{"formula": "(010)-oriented SnGe4C surface", "sg": "Cm", "case": "7.6 Å film", "xc": "LDA", "EA [eV]": 4.4}
{"formula": "Sc4In2O", "sg": "I4/mmm", "case": "(001) surface, 15.1 Å film", "xc": "vdW-DF", "remark": "doubtful: it includes the strain energy of another functional's geometry", "surface energy per unit area [J/m^2]": 0.8}
{"formula": "YCoF5", "sg": "C2/c", "xc": "HSE06", "theoretical largest spacing between adjacent energy levels near the Fermi level [eV]": 5.000, "theoretical energy of the lowest unoccupied state relative to the highest occupied state [eV]": 5.000, "max. atomic spin moment ms [μB]": 2.720}
{"formula": "(100)-oriented ordered Sn0.5Ge0.5S0.5Se0.5 surface", "sg": "Pmmn", "case": "4.0 Å film", "xc": "HISS", "theoretical E_gap [eV]": 1.9}
{"formula": "Ca2MnPd9", "sg": "P4/mmm", "case": "neutral palladium-site vacancy (site 1 of 4), 24-atom cell, from the pure elements", "xc": "SOGGA11", "remark": "doubtful: it includes the strain energy of another functional's geometry", "ΔEf [eV]": 1.1}
{"formula": "Mg2Pd5Al", "sg": "Pbam", "xc": "PBEsol", "DOS near EF (about ±0.4 eV) [states/eV per atom]": 0.246}
{"formula": "Mg5CuNi2O8", "sg": "P4/mmm", "case": "neutral nickel-site vacancy (site 1 of 2), 32-atom cell, from the pure elements", "xc": "MS1", "remark": "doubtful: it includes the strain energy of another functional's geometry", "ΔEf [eV]": 1.2}
{"formula": "NbPt3", "case": "(100) film, about 9 Å thick, with Au for the outermost Pt", "xc": "PBEsol", "DOS near EF (about ±0.2 eV) [states/eV per atom]": 0.584}
{"formula": "ordered In0.5Ga0.5S0.5Te0.5", "case": "isolated sheet", "xc": "LDA", "theoretical energy of the lowest unoccupied state relative to the highest occupied state [eV]": 0.042}
{"formula": "Y5ScN6", "sg": "C2/m", "case": "silicon replacing nitrogen (site 2 of 2), 1 in 24", "xc": "PBEsol", "ΔE_sub [eV]": 5.8}
{"formula": "(110)-oriented Ag2BiSbSe4 surface", "sg": "Imma", "case": "5.7 Å film", "xc": "r2SCAN", "ionisation energy [eV]": 4.8}
{"formula": "(010)-oriented CuCd2GaS4 surface", "sg": "Cm", "case": "3.9 Å film", "xc": "SevenNet-0 (machine-learned potential)", "surface energy per unit area [J/m^2]": 0.2}
{"formula": "(0001)-oriented Mg4PdAu2 surface", "sg": "R-3m", "case": "7.3 Å film", "xc": "SOGGA", "surface energy per unit area [J/m^2]": 0.9}
{"formula": "ordered ReS1.5Se0.5", "sg": "P-1", "case": "isolated sheet, 2 layers", "xc": "N12-SX", "theoretical E_gap [eV]": 1.8}
{"formula": "Ta3Ag2", "case": "(110)-cut slab, about 7 Å thick, with Au for the outermost Ag", "xc": "HSE06", "work function Φ [eV]": 4.8}
{"formula": "(100)-oriented ordered In0.5Al0.5S surface", "sg": "C2", "case": "15.0 Å film", "xc": "HSEsol", "ionisation energy [eV]": 5.0}